Task: estimate the DFT-r2SCAN result for a neutral W vacancy (site 3 of 3) in W3MoO12 (P4) (32-atom cell) (remark: doubtful).
Answer: total magnetization of the cell 2 μB

Q: What does DFT (LDA) give for a lead atom occupying an aluminum lattice site (site 2 of 4) in ordered AlAs0.875Sb0.125 (C2, no. 5) (1 in 16) (remark: doubtful: the moment doesn't fit the electron count, so bands are partly filled on this k-mesh)?
A: The total magnetization of the cell is 0.660 μB and the largest single-site spin moment (m_max) is 0.146 μB.

Task: estimate the PBE+D3(BJ) result for a germanium atom occupying a gallium lattice site (site 2 of 2) in In3GaTeSe3 (P3m1, no. 156) (16.7% Ge) (remark: doubtful).
Answer: total magnetization of the cell 0.251 μB and largest single-site spin moment (m_max) 0.041 μB

Task: estimate the DFT-r2SCAN result for a nickel atom occupying a lithium lattice site in tetragonal lithium indate (under +1.2% of biaxial strain in the (001) plane, 25% Ni) (remark: doubtful: the moment doesn't fit the electron count, so bands are partly filled on this k-mesh).
Answer: total magnetization of the cell 1.338 μB and largest single-site spin moment (m_max) 1.228 μB

Q: What does r2SCAN+rVV10 give for Ca substituting for Na (4-fold site) in Na2CrO4 (Cmcm) (1 in 12)?
A: The total magnetization of the cell is 1 μB and the largest single-site spin moment (m_max) is 0.565 μB.

Task: estimate the DFT-PBEsol result for a neutral Cs vacancy in Cs2ClBr (P4/mmm) (32-atom cell) (remark: doubtful: the moment doesn't fit the electron count, so bands are partly filled on this k-mesh).
Answer: total magnetization of the cell 0.719 μB and largest single-site spin moment (m_max) 0.051 μB

Task: estimate the WC result for a neutral vacancy on the silicon sublattice in stishovite (silicon dioxide) (24-atom cell) (remark: doubtful: the moment doesn't fit the electron count, so bands are partly filled on this k-mesh).
Answer: total magnetization of the cell 3.097 μB and largest single-site spin moment (m_max) 0.513 μB

Task: estimate the DFT-PBE result for an indium atom occupying a tin lattice site in a sheet of stannic oxide (8.33% In).
Answer: total magnetization of the cell 1 μB and largest single-site spin moment (m_max) 0.082 μB

Q: What does PBEsol+D3(BJ) give for a neutral vacancy on the silicon sublattice (site 1 of 2) in ordered Si0.75Ge0.25O2 (C2, no. 5) (24-atom cell)?
A: The total magnetization of the cell is 4 μB and the largest single-site spin moment (m_max) is 0.595 μB.

Q: What does SCAN give for a sulfur atom occupying a nitrogen lattice site (site 2 of 4) in α-trisilicon tetranitride (1 in 16)?
A: The total magnetization of the cell is 1 μB and the largest single-site spin moment (m_max) is 0.044 μB.

Q: What does DFT-PBEsol give for a selenium atom occupying a bromine lattice site in CdSbS2Br (C2/m, no. 12) (25% Se)?
A: The total magnetization of the cell is 1 μB and the largest single-site spin moment (m_max) is 0.421 μB.

Task: estimate the DFT-PBE result for a nitrogen atom occupying an oxygen lattice site (next to 1 W) in ordered W0.5Mo0.5O3 (P4mm, no. 99) (16.7% N).
Answer: total magnetization of the cell 1 μB and largest single-site spin moment (m_max) 0.421 μB

Task: estimate the TPSS result for a neutral Li interstitial in YNbO4 (P21) (24-atom cell).
Answer: total magnetization of the cell 0.979 μB and largest single-site spin moment (m_max) 0.362 μB

Task: estimate the DFT (LDA) result for neutral antisite aluminum on the bismuth sublattice (site 2 of 2) in Bi2FeAlO6 (R3, no. 146) (40-atom cell) (remark: not the ground state).
Answer: total magnetization of the cell 20 μB and largest single-site spin moment (m_max) 4.084 μB

Task: estimate the PBE+D3(BJ) result for an arsenic atom occupying a sulfur lattice site in ZrHfS2Se2 (P-3m1, no. 164) (1 in 8) (remark: doubtful).
Answer: total magnetization of the cell 0.336 μB and largest single-site spin moment (m_max) 0.045 μB

Q: What does LAK give for a barium atom occupying a potassium lattice site (9-fold site) in K4HgP2 (R-3m, no. 166) (under +0.8% of biaxial strain in the (0001) plane, 25% Ba) (remark: doubtful: the moment doesn't fit the electron count, so bands are partly filled on this k-mesh)?
A: The total magnetization of the cell is 0.761 μB and the largest single-site spin moment (m_max) is 0.055 μB.

Q: What does DFT-PBEsol give for Sc substituting for Ti in HfTiO4 (Pmn21) (1 in 4)?
A: The total magnetization of the cell is 1 μB and the largest single-site spin moment (m_max) is 0.125 μB.

Task: estimate the DFT-HSE06 result for a neutral vacancy on the tellurium sublattice (site 1 of 3) in VMoSTe3 (P3m1, no. 156) (24-atom cell).
Answer: total magnetization of the cell 1.778 μB and largest single-site spin moment (m_max) 1.974 μB

Q: What does TPSS give for a neutral vacancy on the hafnium sublattice in hafnium nitride bromide (Pmmn, no. 59) (24-atom cell) (remark: doubtful: the moment doesn't fit the electron count, so bands are partly filled on this k-mesh)?
A: The total magnetization of the cell is 3.742 μB and the largest single-site spin moment (m_max) is 0.415 μB.

Q: What does DFT-r2SCAN give for a neutral vacancy on the carbon sublattice (site 1 of 6) in PbSi5C6 (P3m1, no. 156) (36-atom cell) (remark: doubtful: the moment doesn't fit the electron count, so bands are partly filled on this k-mesh)?
A: The total magnetization of the cell is 0.915 μB and the largest single-site spin moment (m_max) is 0.182 μB.

Q: What does DFT-r2SCAN give for a tantalum atom occupying a tungsten lattice site in ordered W0.5Mo0.5Se2 (P-6m2, no. 187) (1 in 4) (remark: doubtful: the moment doesn't fit the electron count, so bands are partly filled on this k-mesh)?
A: The total magnetization of the cell is 0.625 μB and the largest single-site spin moment (m_max) is 0.123 μB.

Q: What does DFT-PBE give for B substituting for O in Mn3O4 (I41/amd) (1 in 16) (remark: not the ground state; doubtful: the moment doesn't fit the electron count, so bands are partly filled on this k-mesh)?
A: The total magnetization of the cell is 47.56 μB and the largest single-site spin moment (m_max) is 3.867 μB.

Task: estimate the DFT-PBEsol result for a lanthanum atom occupying a magnesium lattice site in MgZn2Te3 (P3m1, no. 156) (1 in 4) (remark: doubtful).
Answer: total magnetization of the cell 0.333 μB and largest single-site spin moment (m_max) 0.066 μB

Task: estimate the DFT-PBE result for a neutral vacancy on the scandium sublattice (6-fold site) in ScGaO3 (Cm, no. 8) (30-atom cell).
Answer: total magnetization of the cell 3 μB and largest single-site spin moment (m_max) 0.533 μB